| crystal | symmetry | method | result |
|---|---|---|---|
| tetragonal TaV$_{2}$Au$_{2}$ | I4/mmm | DFT (r2SCAN) | per-atom electron population of the occupied Ta(5d) states 4.1; normalized first moment of the occupied Ta 5d projected density of states about E$_{F}$ -2.38 eV; per-atom electron population of the occupied V(3d) states 3.9; normalized first moment of the occupied V 3d projected density of states about E$_{F}$ -1.95 eV; per-atom electron population of the occupied Au(5d) states 9.6; normalized first moment of the occupied Au 5d projected density of states about E$_{F}$ -5.06 eV |
| Rb2PbO3 | Pnma | DFT (r2SCAN) | per-atom electron population of the occupied Rb(4p) states 6.0; DOS-weighted average of E − E$_{VBM}$ over occupied Rb 4p states -9.41 eV; per-atom electron population of the occupied Pb(6s) states 1.0; DOS-weighted average of E − E$_{VBM}$ over occupied Pb 6s states -6.18 eV; per-atom electron population of the occupied Pb(6p) states 1.0; DOS-weighted average of E − E$_{VBM}$ over occupied Pb 6p states -2.34 eV |
| monoclinic Tl$_{3}$Bi$_{2}$NpTe$_{6}$ | C2/m | r2SCAN+rVV10 | per-atom electron population of the occupied Tl(6s) states 1.9; DOS-weighted average of E − E$_{VBM}$ over occupied Tl 6s states -5.09 eV; per-atom electron population of the occupied Tl(6p) states 1.1; per-atom electron population of the occupied Bi(6s) states 2.0; DOS-weighted average of E − E$_{VBM}$ over occupied Bi 6s states -11.04 eV; per-atom electron population of the occupied Bi(6p) states 2.5 |
| tetragonal Ca$_{4}$BiSbN | I4mm | r2SCAN+rVV10 | per-atom electron population of the occupied Bi(6s) states 1.8; normalized first moment of the occupied Bi 6s projected density of states about E$_{F}$ -9.72 eV; per-atom electron population of the occupied Bi(6p) states 4.7; normalized first moment of the occupied Bi 6p projected density of states about E$_{F}$ -1.00 eV; per-atom electron population of the occupied Sb(5s) states 1.8; normalized first moment of the occupied Sb 5s projected density of states about E$_{F}$ -8.02 eV |
| monoclinic Tl$_{3}$Mn$_{2}$ScSe$_{6}$ | C2/m | DFT (r2SCAN) | per-atom electron population of the occupied Tl(6s) states 1.8; normalized first moment of the occupied Tl 6s projected density of states about E$_{F}$ -4.94 eV; per-atom electron population of the occupied Tl(6p) states 1.0; per-atom electron population of the occupied Mn(3d) states 5.3; normalized first moment of the occupied Mn 3d projected density of states about E$_{F}$ -3.33 eV; per-atom electron population of the occupied Sc(3d) states 1.6 |
| monoclinic YSc$_{3}$Hf$_{2}$N$_{6}$ | C2/m | DFT (r2SCAN) | per-atom electron population of the occupied N(2p) states 4.2; normalized first moment of the occupied N 2p projected density of states about E$_{F}$ -4.50 eV |
| orthorhombic LaNi$_{2}$AsN | Cmcm | DFT (r2SCAN) | per-atom electron population of the occupied La(5d) states 1.8; normalized first moment of the occupied La 5d projected density of states about E$_{F}$ -2.89 eV; per-atom electron population of the occupied La(4f) states 0.2; normalized first moment of the occupied La 4f projected density of states about E$_{F}$ -1.84 eV; per-atom electron population of the occupied Ni(3d) states 8.8; normalized first moment of the occupied Ni 3d projected density of states about E$_{F}$ -2.09 eV |
| trigonal Ti$_{10}$Sb$_{6}$P | P-31m | DFT (r2SCAN) | per-atom electron population of the occupied P(3p) states 3.8; normalized first moment of the occupied P 3p projected density of states about E$_{F}$ -4.23 eV |
| orthorhombic TiAuB | Cmcm | DFT (r2SCAN) | per-atom electron population of the occupied Ti(3d) states 2.9; normalized first moment of the occupied Ti 3d projected density of states about E$_{F}$ -2.50 eV; per-atom electron population of the occupied Au(5d) states 9.6; normalized first moment of the occupied Au 5d projected density of states about E$_{F}$ -5.19 eV; per-atom electron population of the occupied B(2p) states 2.7; normalized first moment of the occupied B 2p projected density of states about E$_{F}$ -4.49 eV |
| orthorhombic Mg$_{3}$NiPt$_{2}$ | Cmmm | DFT (r2SCAN) | per-atom electron population of the occupied Ni(3d) states 9.1; normalized first moment of the occupied Ni 3d projected density of states about E$_{F}$ -1.40 eV; per-atom electron population of the occupied Pt(5d) states 9.4; normalized first moment of the occupied Pt 5d projected density of states about E$_{F}$ -3.37 eV |
| tetragonal HfPd$_{6}$Ga | P4/mmm | DFT (r2SCAN) | per-atom electron population of the occupied Ga(4p) states 1.9; normalized first moment of the occupied Ga 4p projected density of states about E$_{F}$ -3.91 eV |
| triclinic CuH$_{8}$C$_{10}$O$_{4}$F$_{6}$ | P-1 | r2SCAN+rVV10 | per-atom electron population of the occupied Cu(3d) states 9.2; DOS-weighted average of E − E$_{VBM}$ over occupied Cu 3d states -2.35 eV; per-atom electron population of the occupied H(1s) states 0.6; DOS-weighted average of E − E$_{VBM}$ over occupied H 1s states -5.26 eV; per-atom electron population of the occupied C(2p) states 2.3; DOS-weighted average of E − E$_{VBM}$ over occupied C 2p states -5.63 eV |
| SrZnSnF6 | P312 | DFT (r2SCAN) | per-atom electron population of the occupied Zn(3d) states 10; DOS-weighted average of E − E$_{VBM}$ over occupied Zn 3d states -4.53 eV; per-atom electron population of the occupied Sn(5s) states 1.9; DOS-weighted average of E − E$_{VBM}$ over occupied Sn 5s states -3.34 eV; per-atom electron population of the occupied Sn(5p) states 0.7; DOS-weighted average of E − E$_{VBM}$ over occupied Sn 5p states -4.54 eV |
| monoclinic C$_{3}$H$_{4}$CdIN$_{3}$S | P2$_{1}$/c | r2SCAN+rVV10 | per-atom electron population of the occupied H(1s) states 0.7; DOS-weighted average of E − E$_{VBM}$ over occupied H 1s states -5.96 eV; per-atom electron population of the occupied S(3p) states 4.5; DOS-weighted average of E − E$_{VBM}$ over occupied S 3p states -1.73 eV; per-atom electron population of the occupied I(5p) states 5.6; DOS-weighted average of E − E$_{VBM}$ over occupied I 5p states -0.72 eV |
| rhombohedral SbSCl$_{9}$ | R-3m | r2SCAN+rVV10 | per-atom electron population of the occupied Sb(5s) states 1.3; DOS-weighted average of E − E$_{VBM}$ over occupied Sb 5s states -10.30 eV; per-atom electron population of the occupied Sb(5p) states 2.2; per-atom electron population of the occupied S(3p) states 3.2; per-atom electron population of the occupied Cl(3p) states 5.3; DOS-weighted average of E − E$_{VBM}$ over occupied Cl 3p states -2.09 eV |
| triclinic C$_{6}$H$_{12}$MgO$_{14}$P$_{2}$ | P-1 | r2SCAN+rVV10 | per-atom electron population of the occupied H(1s) states 0.5; DOS-weighted average of E − E$_{VBM}$ over occupied H 1s states -6.72 eV; per-atom electron population of the occupied C(2p) states 2.5; DOS-weighted average of E − E$_{VBM}$ over occupied C 2p states -4.76 eV; per-atom electron population of the occupied P(3p) states 1.1; DOS-weighted average of E − E$_{VBM}$ over occupied P 3p states -5.75 eV |
| tetragonal La$_{4}$Ni | I4/m | DFT (r2SCAN) | per-atom electron population of the occupied La(5d) states 2.3; normalized first moment of the occupied La 5d projected density of states about E$_{F}$ -1.25 eV; per-atom electron population of the occupied La(4f) states 0.1; normalized first moment of the occupied La 4f projected density of states about E$_{F}$ -1.00 eV; per-atom electron population of the occupied Ni(3d) states 8.8; normalized first moment of the occupied Ni 3d projected density of states about E$_{F}$ -1.84 eV |
| tetragonal V$_{2}$Ga$_{5}$ | P4/mbm | DFT (r2SCAN) | per-atom electron population of the occupied V(3d) states 4.0; normalized first moment of the occupied V 3d projected density of states about E$_{F}$ -1.93 eV; per-atom electron population of the occupied Ga(4s) states 1.0; normalized first moment of the occupied Ga 4s projected density of states about E$_{F}$ -6.84 eV; per-atom electron population of the occupied Ga(4p) states 2.2; normalized first moment of the occupied Ga 4p projected density of states about E$_{F}$ -3.90 eV |
| C4H14N2O10Te2V2 | P-1 | r2SCAN+U+rVV10 | per-atom electron population of the occupied C(2p) states 3.0; DOS-weighted average of E − E$_{VBM}$ over occupied C 2p states -4.42 eV; per-atom electron population of the occupied O(2p) states 4.9; DOS-weighted average of E − E$_{VBM}$ over occupied O 2p states -2.38 eV; per-atom electron population of the occupied Te(5s) states 1.4; DOS-weighted average of E − E$_{VBM}$ over occupied Te 5s states -8.00 eV |
| trigonal WMo$_{2}$Te$_{4}$Se$_{2}$ | P3m1 | r2SCAN+rVV10 | per-atom electron population of the occupied W(5d) states 5.2; DOS-weighted average of E − E$_{VBM}$ over occupied W 5d states -2.43 eV; per-atom electron population of the occupied Mo(4d) states 5.3; DOS-weighted average of E − E$_{VBM}$ over occupied Mo 4d states -2.79 eV; per-atom electron population of the occupied Te(5s) states 1.8; DOS-weighted average of E − E$_{VBM}$ over occupied Te 5s states -11.38 eV |
| trigonal BaCaAg$_{2}$Zn$_{2}$ | P-3m1 | DFT (r2SCAN) | per-atom electron population of the occupied Ba(5p) states 6.0; normalized first moment of the occupied Ba 5p projected density of states about E$_{F}$ -14.17 eV; per-atom electron population of the occupied Ag(4d) states 9.9; normalized first moment of the occupied Ag 4d projected density of states about E$_{F}$ -5.08 eV; per-atom electron population of the occupied Zn(3d) states 10; normalized first moment of the occupied Zn 3d projected density of states about E$_{F}$ -7.46 eV |
| tetragonal CaAg$_{2}$P$_{2}$ | I4/mmm | DFT (r2SCAN) | per-atom electron population of the occupied Ag(4d) states 9.8; normalized first moment of the occupied Ag 4d projected density of states about E$_{F}$ -5.65 eV; per-atom electron population of the occupied P(3p) states 4.2; normalized first moment of the occupied P 3p projected density of states about E$_{F}$ -4.27 eV |
| rhombohedral Pd$_{4}$As$_{3}$Se$_{5}$ | R3 | DFT (r2SCAN) | per-atom electron population of the occupied Se(4p) states 4.3; normalized first moment of the occupied Se 4p projected density of states about E$_{F}$ -4.22 eV |
| tetragonal Hf$_{2}$TiPd$_{9}$ | P4/mmm | DFT (r2SCAN) | per-atom electron population of the occupied Hf(5d) states 2.7; normalized first moment of the occupied Hf 5d projected density of states about E$_{F}$ -4.04 eV; per-atom electron population of the occupied Ti(3d) states 2.6; normalized first moment of the occupied Ti 3d projected density of states about E$_{F}$ -3.01 eV; per-atom electron population of the occupied Pd(4d) states 9.3; normalized first moment of the occupied Pd 4d projected density of states about E$_{F}$ -3.97 eV |
| monoclinic KHgF$_{2}$ | Pm | DFT (r2SCAN) | per-atom electron population of the occupied K(3p) states 6.0; DOS-weighted average of E − E$_{VBM}$ over occupied K 3p states -11.08 eV; per-atom electron population of the occupied Hg(5d) states 9.9; DOS-weighted average of E − E$_{VBM}$ over occupied Hg 5d states -4.85 eV; per-atom electron population of the occupied F(2p) states 5.8; DOS-weighted average of E − E$_{VBM}$ over occupied F 2p states -2.10 eV |
| orthorhombic Pd$_{8}$AlGe$_{2}$ | Immm | DFT (r2SCAN) | per-atom electron population of the occupied Ge(4p) states 2.7; normalized first moment of the occupied Ge 4p projected density of states about E$_{F}$ -4.23 eV |
| triclinic C$_{12}$H$_{11}$AgF$_{3}$N$_{3}$O$_{3}$S$_{2}$ | P-1 | r2SCAN+rVV10 | per-atom electron population of the occupied F(2p) states 5.1; DOS-weighted average of E − E$_{VBM}$ over occupied F 2p states -6.59 eV |
| orthorhombic CdZnMnTe$_{3}$ | Imm2 | r2SCAN+rVV10 | per-atom electron population of the occupied Cd(4d) states 10; DOS-weighted average of E − E$_{VBM}$ over occupied Cd 4d states -8.25 eV; per-atom electron population of the occupied Zn(3d) states 10; DOS-weighted average of E − E$_{VBM}$ over occupied Zn 3d states -6.69 eV; per-atom electron population of the occupied Mn(3d) states 5.4; DOS-weighted average of E − E$_{VBM}$ over occupied Mn 3d states -2.81 eV |
| monoclinic Tl$_{2}$Ni$_{2}$TeO$_{6}$ | C2/m | r2SCAN+U | per-atom electron population of the occupied Te(5s) states 0.7; DOS-weighted average of E − E$_{VBM}$ over occupied Te 5s states -9.82 eV; per-atom electron population of the occupied Te(5p) states 1.3; DOS-weighted average of E − E$_{VBM}$ over occupied Te 5p states -5.82 eV; per-atom electron population of the occupied O(2p) states 5.0; DOS-weighted average of E − E$_{VBM}$ over occupied O 2p states -3.11 eV |
| triclinic C$_{10}$H$_{8}$N$_{2}$O$_{2}$S | P-1 | r2SCAN+rVV10 | per-atom electron population of the occupied N(2p) states 2.8; DOS-weighted average of E − E$_{VBM}$ over occupied N 2p states -6.56 eV; per-atom electron population of the occupied S(3p) states 2.7; DOS-weighted average of E − E$_{VBM}$ over occupied S 3p states -4.95 eV |
| cubic Y$_{12}$Ni$_{6}$In | Im-3 | DFT (r2SCAN) | per-atom electron population of the occupied Y(4d) states 2.1; normalized first moment of the occupied Y 4d projected density of states about E$_{F}$ -1.53 eV; per-atom electron population of the occupied Ni(3d) states 8.9; normalized first moment of the occupied Ni 3d projected density of states about E$_{F}$ -2.03 eV; per-atom electron population of the occupied In(5s) states 1.2; normalized first moment of the occupied In 5s projected density of states about E$_{F}$ -5.53 eV |
| monoclinic CsKZnI$_{4}$ | P2$_{1}$/m | r2SCAN+rVV10 | per-atom electron population of the occupied I(5p) states 5.6; DOS-weighted average of E − E$_{VBM}$ over occupied I 5p states -1.20 eV |